Calculated properties

With AM05, we obtain for FeO2 (P4_2/mnm, No. 136) (remark: not the ground state; doubtful) a density of states within about 0.4 eV of the Fermi level of 0.885 states/eV per atom.
Calculations on TaHf3S6Se2 (C2/m, No. 12) with r²SCAN+rVV10 yield a density of states within about 0.4 eV of the Fermi level of 0.339 states/eV per atom.
With DFT-PBEsol, we obtain for SnIn7Ni4 (P-43m, No. 215) (remark: doubtful) a density of states within about 0.4 eV of the Fermi level of 0.452 states/eV per atom and an energy of mixing from NiSn2 and NiIn2 in the Fm-3m structure of -4.988 meV/atom.
Calculations on CuLiPd6Pt4 (I4/mmm, No. 139) with DFT-PBEsol yield a density of states within about 0.4 eV of the Fermi level of 1.270 states/eV per atom, a shear modulus (Hill average) of 64.10 GPa, a Young's modulus (Hill average) of 173.3 GPa, a highest zone-centre vibration of the computed cell of 427.1 cm⁻¹, an energy of mixing from Pt2Pd3Cu and Pt2Pd3Li in the P4/mmm structure of -10.20 meV/atom and a Poisson's ratio (Hill average) of 0.352.